formula; space group; case; functional; remark; lattice thermal conductivity suppression (1 − κ_L/κ_L,0) at 300 K [%]; excess thermal resistivity at 300 K [m K/kW]
3C-carborundum; F-43m; substitutional tellurium on the carbon site (Te_C), q = +1, S = 1/2, n_def = 1 × 10²⁰ cm⁻³, no scattering by free electrons or holes; PBEsol (partly with r2SCAN force constants) + T-matrix and Boltzmann transport; "the same calculation in r2SCAN missed its lab check on dopants that give free carriers; the defect's scattering is probably a little low; leaves out scattering by the defect's spin or reorientation; may not be converged in the phonon mesh"; 66; 4.0